When Cu3N [Pm-3m] (+3% uniaxial strain along [111], other dimensions held) is calculated with OFR2, the strain energy is 4.557 meV atom⁻¹ and the tension-positive uniaxial stress is 4.026 GPa. We ran DFT-LDA on rhombohedral GaZnAsS [R3m, No. 160] (biaxially strained by +1.5% in the (0001) plane) and found that its strain energy is 4.773 meV atom⁻¹ and its average of the two in-plane principal stresses (tension taken as positive) is 2.458 GPa. When CaGeO3 perovskite [Pnma, No. 62] (uniaxial strain ε = +0.5% along [001]) is calculated with r2SCAN+D3(BJ), the strain energy is 0.222 meV atom⁻¹ and the tension-positive uniaxial stress is 1.392 GPa. We ran PET-OMat-S (machine-learned potential) on Ba2ScO3F [P4/nmm] (-1.6% uniaxial strain along [001]) and found that its strain energy is 1.196 meV atom⁻¹ and its tension-positive uniaxial stress is -1.414 GPa.